Simulation summary

Formula  Symmetry  System  Theory  Remark  Result
Ag2Cr2O7  P-1, No. 2  Mg substituting for Ag (Mg_Ag) (5-fold site), 1-in-8 replacement  PBEsol+DMFT  -  long-time d-shell moment in the paramagnet (maximum over sites) 0.838 μB; largest instantaneous d-shell moment m_inst 1.825 μB
NbW2S3Se3  P3m1, No. 156  -  PBEsol+DMFT  -  long-time d-shell moment in the paramagnet (maximum over sites) 0.224 μB; largest instantaneous d-shell moment m_inst 1.698 μB
ordered Zr0.5Ti2.5O4  Cmmm, No. 65  -  PBEsol+DMFT  -  long-time d-shell moment in the paramagnet (maximum over sites) 0.170 μB; largest instantaneous d-shell moment m_inst 1.438 μB; quasiparticle mass enhancement 1.321
YTi2Co3  P4/mmm, No. 123  Sc substituting for Ti (Sc_Ti), 1-in-8 replacement  PBEsol+DMFT  -  long-time d-shell moment in the paramagnet (maximum over sites) 0.415 μB; largest instantaneous d-shell moment m_inst 1.621 μB
CoNi2Zn  P4/mmm, No. 123  (110) facet, 3.6 Å slab  PBEsol+DMFT  -  long-time d-shell moment in the paramagnet (maximum over sites) 1.682 μB; largest instantaneous d-shell moment m_inst 1.877 μB
TaCo5Cu2  I4/mmm, No. 139  -  PBEsol+DMFT  -  long-time d-shell moment in the paramagnet (maximum over sites) 0.822 μB; largest instantaneous d-shell moment m_inst 1.593 μB; quasiparticle mass enhancement 2.291
Hf2FeIr  Fm-3m  Ti substituting for Hf, 1 in 16  PBEsol+DMFT  -  long-time d-shell moment in the paramagnet (maximum over sites) 1.050 μB; largest instantaneous d-shell moment m_inst 1.919 μB
HfTiNb2Co2Si4  Cm  -  PBEsol+DMFT  -  long-time d-shell moment in the paramagnet (maximum over sites) 0.155 μB; largest instantaneous d-shell moment m_inst 1.739 μB; quasiparticle mass enhancement 1.209
Sc3FeC4  Immm  (010) surface, 6.5 Å film  PBEsol+DMFT  -  long-time d-shell moment in the paramagnet (maximum over sites) 1.197 μB; largest instantaneous d-shell moment m_inst 2.102 μB; quasiparticle mass enhancement 1.718
K2NaMnCl6  I4/m, No. 87  neutral K self-interstitial (K_i), supercell of 30 atoms  PBEsol+DMFT  -  long-time d-shell moment in the paramagnet (maximum over sites) 4.818 μB; largest instantaneous d-shell moment m_inst 4.835 μB
Ru3Co3Ni2Al4  P2/m, No. 10  -  PBEsol+DMFT  -  long-time d-shell moment in the paramagnet (maximum over sites) 0.417 μB; largest instantaneous d-shell moment m_inst 1.464 μB
FeAl  Pm-3m, No. 221  Hg substituting for Al (Hg_Al), 6.25% Hg substitution  PBEsol+DMFT  -  long-time d-shell moment in the paramagnet (maximum over sites) 0.935 μB; largest instantaneous d-shell moment m_inst 1.893 μB
Mg4FePt5Pd4  Cc, No. 9  well-separated dopants  PBEsol+DMFT  -  long-time d-shell moment in the paramagnet (maximum over sites) 2.768 μB; largest instantaneous d-shell moment m_inst 2.896 μB
inverse Heusler Fe2NiGa  -  -  PBEsol+DMFT  -  long-time d-shell moment in the paramagnet (maximum over sites) 2.378 μB; largest instantaneous d-shell moment m_inst 2.643 μB
hcp Fe  P63/mmc, No. 194  Al substitutional (Al_Fe), 1-in-36 replacement  PBEsol+DMFT  -  long-time d-shell moment in the paramagnet (maximum over sites) 0.447 μB; largest instantaneous d-shell moment m_inst 1.871 μB
TiS  P63/mmc, No. 194  Co substituting for Ti (Co_Ti), 1-in-18 replacement  PBEsol+DMFT  -  long-time d-shell moment in the paramagnet (maximum over sites) 1.636 μB; largest instantaneous d-shell moment m_inst 1.843 μB
RbCo2Se2  I4/mmm  -  PBEsol+DMFT  -  long-time d-shell moment in the paramagnet (maximum over sites) 0.655 μB; largest instantaneous d-shell moment m_inst 1.581 μB; quasiparticle mass enhancement 1.888
HfRuFeGa  F-43m, No. 216  (110) facet, 4.3 Å slab  PBEsol+DMFT  -  long-time d-shell moment in the paramagnet (maximum over sites) 1.801 μB; largest instantaneous d-shell moment m_inst 2.289 μB; quasiparticle mass enhancement 3.161
ZrCoPt2  P4/mmm  -  PBEsol+DMFT  -  long-time d-shell moment in the paramagnet (maximum over sites) 0.606 μB; largest instantaneous d-shell moment m_inst 1.533 μB
ilmenite-type ZnTiO3  -  vanadium substituting for Zn, 25% V substitution  PBEsol+DMFT  -  long-time d-shell moment in the paramagnet (maximum over sites) 2.900 μB; largest instantaneous d-shell moment m_inst 3.002 μB
MoVSe3Te  P3m1, No. 156  -  PBEsol+DMFT  -  long-time d-shell moment in the paramagnet (maximum over sites) 0.658 μB; largest instantaneous d-shell moment m_inst 1.903 μB
Ag3Rh3Co6Al4  Cm, No. 8  -  PBEsol+DMFT  -  long-time d-shell moment in the paramagnet (maximum over sites) 1.285 μB; largest instantaneous d-shell moment m_inst 1.766 μB; quasiparticle mass enhancement 2.938
Y2Ni3MnGe4  C222, No. 21  -  PBEsol+DMFT  not the ground state  long-time d-shell moment in the paramagnet (maximum over sites) 2.942 μB; largest instantaneous d-shell moment m_inst 3.256 μB
MnNi2Ga3  P4/mmm, No. 123  (110) facet, 7.7 Å slab  PBEsol+DMFT  -  long-time d-shell moment in the paramagnet (maximum over sites) 3.499 μB; largest instantaneous d-shell moment m_inst 3.650 μB